With PBE+D3(BJ), we obtain for GaSbSe2Te in R3m a formation energy of -0.24 eV per atom.

With DFT (PBE), we obtain for GeYSbS4 in I-4m2 a formation energy of -0.80 eV per atom.

With PBE+D3(BJ), we obtain for HfReS2Se2 in P-6m2 a formation energy of -0.70 eV per atom.

Calculations on CdZrO3 in Pm-3m with DFT (r2SCAN) yield a formation energy of -2.37 eV per atom.